Calculated properties

| formula | space group | case | functional | remark | result |
|---|---|---|---|---|---|
| ullmannite-type IrSbSe | P213 | for T = 300 K | r²SCAN | - | cubic anharmonic force as a percentage of the harmonic force at classical thermal displacements 12; percentage of the inverse lifetime of heat-carrying phonons due to four-phonon collisions 2; Wigner coherence term as a percentage of total κL 0.00 |
| BiHfSnO6 | P42nm | - | r²SCAN | has imaginary modes | most negative vibrational frequency of the lattice -372 cm^-1 |
| cubic perovskite BaVO3 | - | Ba 3d5/2 core-level photoemission | HSE06 | - | Fermi-referenced EB 773.46 eV |
| B2 NiSi | Pm-3m | - | r²SCAN | - | average self-force constant of Ni 86 N/m; average self-force constant of Si 131 N/m |
| Nb2FePtSn2 | I-42d | at 300 K | r²SCAN | - | a-axis lattice thermal conductivity of a single 100 nm grain 5.5 W/mK; single-grain lattice thermal conductivity κl (b axis, 100 nm grain) 5.5 W/mK; single-grain lattice thermal conductivity κl (c axis, 100 nm grain) 5.0 W/mK |
| monoclinic ScSe2 | C2/m | - | r²SCAN | - | phonon free energy Fph(50 K) 28 meV per atom; phonon free energy Fph(100 K) 24 meV per atom; phonon free energy Fph(200 K) 3 meV per atom; phonon free energy Fph(298 K) -28 meV per atom; phonon free energy Fph(600 K) -169 meV per atom; phonon free energy Fph(1000 K) -415 meV per atom |
| monoclinic BiRuTe | P21/c | - | r2SCAN + SOC | The undoped crystal's own electrons and holes change the coefficient by 10 μV/K or more up to 10¹⁹ per cm³ at 600 K and up to 10²⁰ at 900 K, and the second set's often at heavier doping and lower temperature too. Those values, of which some even have their sign reversed, hang on the gap, and on giving electrons and holes the same relaxation time. r2SCAN usually makes a gap too narrow. HSE06 gives these bands a gap of 0.76 eV | S (undoped, 300 K) -4 uV/K; S (undoped, 600 K) -54 uV/K; S (undoped, 900 K) -63 uV/K |
| triclinic Ba3Bi2O6 | P-1 | - | r²SCAN | without LO-TO splitting | highest optical phonon frequency at Γ 635 cm^-1 |